Within r2SCAN, tetragonal La2CuAgAs2O2 (P-4m2) is found to have an electrons per atom (filled shells, Ag 4d) of 9.7, a band centre from the Fermi level (filled shells, Ag 4d) of -5.11 eV, an electrons per atom (filled shells, As 4s) of 1.7, a band centre from the Fermi level (filled shells, As 4s) of -10.85 eV, an electrons per atom (filled shells, As 4p) of 4.0 and a band centre from the Fermi level (filled shells, As 4p) of -2.56 eV.

Within r2SCAN, monoclinic Sc3Ni4As4 (Pm) is found to have a nearest neighbours (Ni–As) of 2.32 Å, a nearest neighbours (Sc–As) of 2.68 Å and a nearest neighbours (Sc–Ni) of 2.70 Å.